gas-phase dissociative ionization e⁻ + TeHMe → TeMe⁺ + H + 2 e⁻; PBE0-D3(BJ)//ωB97X-D3(BJ) (remark: not checked against measurements); thermodynamic threshold energy at 0 K: 10.95 eV
gas-phase dissociative electron attachment e⁻ + GaCl2(OiPr) → GaCl2⁻ + OiPr; PBE0-D3(BJ)//ωB97X-D3(BJ) (remark: not checked against measurements); thermodynamic threshold energy at 0 K: 0.55 eV
gas-phase ion-pair dissociation e⁻ + HfClBr3 → HfBr3⁺ + Cl⁻ + e⁻; ωB97M-V//ωB97X-D3(BJ) (remark: not checked against measurements); thermodynamic threshold energy at 0 K: 9.24 eV
electron-induced ion-pair dissociation of gaseous ZrCl3(NSi2H6) into the ZrCl3⁻ anion and a rearranged NSi2H6⁺ cation; B2GP-PLYP-D3(BJ)//ωB97X-D3(BJ) (remark: not checked against measurements; a ground state's spin is unsure; spin-contaminated); thermodynamic threshold energy at 0 K: 9.26 eV
the gas-phase dissociative ionization e⁻ + SeCl(NHMe) → Se(NHMe) + Cl⁺ + 2 e⁻; PBE0-D3(BJ)//ωB97X-D3(BJ) (remark: not checked against measurements); thermodynamic threshold energy at 0 K: 15.57 eV
gas-phase dissociative ionization e⁻ + Bi(vinyl)3 → Bi(vinyl)2 + C2H3⁺ + 2 e⁻; PBE0-D3(BJ)//ωB97X-D3(BJ) (remark: not checked against measurements); thermodynamic threshold energy at 0 K: 11.02 eV
Cl-atom loss on electron ionization of gaseous MoO2Cl2(OH2) (products: MoO2Cl(OH2)⁺ + Cl + 2 e⁻); ωB97M-V//ωB97X-D3(BJ) (remark: not checked against measurements); thermodynamic threshold energy at 0 K: 11.30 eV
the gas-phase ion-pair formation e⁻ + P(SiH3)3 → P(SiH3)2⁻ + SiH3⁺ + e⁻; B2GP-PLYP-D3(BJ)//ωB97X-D3(BJ) (remark: not checked against measurements); thermodynamic threshold energy at 0 K: 8.89 eV
the gas-phase ion-pair formation e⁻ + ZnCl(OtBu) → ZnCl⁻ + OtBu⁺ (rearranged) + e⁻; PBE0-D3(BJ)//ωB97X-D3(BJ) (remark: not checked against measurements); thermodynamic threshold energy at 0 K: 7.29 eV
gas-phase dissociative ionization e⁻ + CH2NHMe → CH2=NH⁺ + CH3 + 2 e⁻, parent molecule: methylaminomethyl radical; r2SCAN-D4//ωB97X-D3(BJ) (remark: not checked against measurements); thermodynamic threshold energy at 0 K: 10.51 eV
ionizing collision of an electron with a free HfCl2(OH) molecule producing HfCl(OH) + Cl⁺ + 2e; CCSD(T)//ωB97X-D3(BJ) (remark: not checked against measurements; the spin-orbit correction may lower a closed shell slightly too much); thermodynamic threshold energy at 0 K: 17.89 eV
F-loss channel forming Zr(OH)3⁻ in DEA to gaseous ZrF(OH)3; ωB97M-V//ωB97X-D3(BJ) (remark: not checked against measurements); thermodynamic threshold energy at 0 K: 6.47 eV
gas-phase dissociative ionization e⁻ + Mg(NEtMe)(OH) → Mg(NEtMe) + OH⁺ + 2 e⁻; r2SCAN-D4//ωB97X-D3(BJ) (remark: not checked against measurements); thermodynamic threshold energy at 0 K: 17.50 eV
ionizing collision of an electron with a free CClBr2 molecule producing CBr2 + Cl⁺ + 2e; B2GP-PLYP-D3(BJ)//ωB97X-D3(BJ) (remark: not checked against measurements); thermodynamic threshold energy at 0 K: 15.86 eV
electron-induced heterolytic cleavage V(SiH3)Cl3 → V(SiH3)Cl2⁺ + Cl⁻ with isomerization of the cation in the gas phase; PBE0-D3(BJ)//ωB97X-D3(BJ) (remark: not checked against measurements); thermodynamic threshold energy at 0 K: 7.21 eV
dissociative electron ionisation of an isolated RuH molecule into Ru⁺, neutral H and 2 outgoing electrons; PBE0-D3(BJ)//ωB97X-D3(BJ) (remark: not checked against measurements; includes a large, rough spin-orbit shift; an atom's spin-orbit lowering may be too small); thermodynamic threshold energy at 0 K: 9.87 eV
gas-phase dissociative ionization e⁻ + YH(NHMe)2 → Y(NHMe)2 + H⁺ + 2 e⁻; r2SCAN-D4//ωB97X-D3(BJ) (remark: not checked against measurements); thermodynamic threshold energy at 0 K: 16.56 eV
gas-phase dissociative ionization e⁻ + Si(OMe)3(StBu) → Si(OMe)3 + StBu⁺ (rearranged) + 2 e⁻; B2GP-PLYP-D3(BJ)//ωB97X-D3(BJ) (remark: not checked against measurements); thermodynamic threshold energy at 0 K: 10.39 eV
gas-phase ion-pair dissociation e⁻ + SiH3SiH → Si(SiH3)⁺ + H⁻ + e⁻; CCSD(T)//ωB97X-D3(BJ) (remark: not checked against measurements); thermodynamic threshold energy at 0 K: 10.12 eV
electron-attachment-induced cleavage of vapor-phase SiHF2Br into neutral SiHFBr and the atomic fluorine anion; ωB97M-V//ωB97X-D3(BJ) (remark: not checked against measurements); thermodynamic threshold energy at 0 K: 3.44 eV
the gas-phase dissociative electron attachment e⁻ + GaH2Et → GaH2 + C2H5⁻; CCSD(T)//ωB97X-D3(BJ) (remark: not checked against measurements); thermodynamic threshold energy at 0 K: 3.27 eV
the gas-phase dissociative electron attachment e⁻ + AsO2H → AsO2 + H⁻; ωB97M-V//ωB97X-D3(BJ) (remark: not checked against measurements); thermodynamic threshold energy at 0 K: 1.66 eV
gas-phase dissociative ionization e⁻ + Al(NEt2)3 → Al(NEt2)2⁺ + NEt2 + 2 e⁻; r2SCAN-D4//ωB97X-D3(BJ) (remark: not checked against measurements); thermodynamic threshold energy at 0 K: 9.19 eV
gas-phase dipolar dissociation e⁻ + GeF2(NH2) → GeF2⁻ + NH2⁺ + e⁻; B2GP-PLYP-D3(BJ)//ωB97X-D3(BJ) (remark: not checked against measurements); thermodynamic threshold energy at 0 K: 11.72 eV